DFT results

Q: What does HSE06 give for HfInN2 (P4/mmm)?
A: The theoretical band gap is 0.0 eV.

Q: What does HSE06 give for TaVSe5 (P-1)?
A: The theoretical band gap is 0.0 eV.